Task: estimate the transition-state theory on optB88-vdW//r2SCAN+rVV10 (no better than guessing on published processes) result for the initial uptake of bis(ethylcyclopentadienyl)ruthenium after the inhibitor butylphosphonic acid (100 Pa; a full layer wherever it stays) on amorphous WO3 with 4.1 OH per nm² (a model of tungsten's native oxide) versus methylated amorphous SiO2 (a model of SiOCH), with 2.8 Si-CH3 and 1.4 OH per nm² (precursor at 10 Pa) (remark: r2SCAN+rVV10 missed its lab check on sticking probabilities; first steps on ideal surfaces, not a film's selectivity; one patch of a glass that a learned potential made; the limits are for a further step that takes 1 s or no time; the slab may have a lower form; this approach missed its lab check on selectivity; uptake on oxidised W is rough).
Answer: lower limit of log10 of the uptake rate on oxidised W over that on SiOCH (150 °C) 8.8 and upper limit of log10 of the uptake rate on oxidised W over that on SiOCH (150 °C) 14.3